First-principles data

Pt3NiSi4(010) surface [No. 11], 8.8 Å thick
functional: r²SCAN
surface formation energy: 1.7 J/m2